Within PBEsol, Nb2MoSe (P4/nmm) is found to have a formation energy per atom of -0.39 eV per atom.